- β-phase ZrF4(100), reaction Zr* + F* + Hacnac(g) → Zr(acnac)* + HF(g) (acnac = 4-iminopent-2-en-2-olate) at a top Zr atom (originally bonded to 6 F), 1.54 nm² surface cell: rev-vdW-DF2//r2SCAN+rVV10 (remark: not checked against measurements) reaction energy of the ligand's uptake -0.80 eV
- F-covered monoclinic HfO2(-111), 18.3 F atoms/nm², reaction Hf(CH3COO)2* + F* + CH3COOH(g) → Hf(CH3COO)3* + HF(g) at a top Hf atom (originally bonded to 6 F; already out on the surface, 6.3 Å from its lattice site), after surface restructuring, in a cell of 1.31 nm²: rev-vdW-DF2//r2SCAN+rVV10 (remark: not checked against measurements; includes a rearrangement of the surface; the last uptake includes an O atom's return to its site; the surface has many rebuilt forms, and lower ones may exist; the surface is metastable, as it has a lower form) reaction energy of the ligand's uptake -0.26 eV
- ScF3(100) surface at a six-coordinate site, reaction Sc(PMe3)* + PMe3(g) → Sc(PMe3)2* at a top Sc atom (originally bonded to 6 F), 1.62 nm² surface cell: r2SCAN+rVV10 (remark: not checked against measurements; a state may be metastable) reaction energy of the ligand's uptake -0.07 eV
- fluorinated rutile SnO2(110), with 9.3 F per nm², reaction Sn* + NH3(g) → Sn(NH3)* at a top Sn atom (originally bonded to 5 O and 1 F), 1.29 nm² cell: HSE06-D3(BJ)//r2SCAN+rVV10 (remark: not checked against measurements; a state may be metastable; sensitive to the slab's thickness) reaction energy of the ligand's uptake -0.99 eV